Computed values

When 1T-HfTe2 (P-3m1, No. 164) (uniaxial strain ε = +1.6% along [11-20]) is calculated with r2SCAN+D3(BJ), the average volume per atom is 31.0 A^3/atom.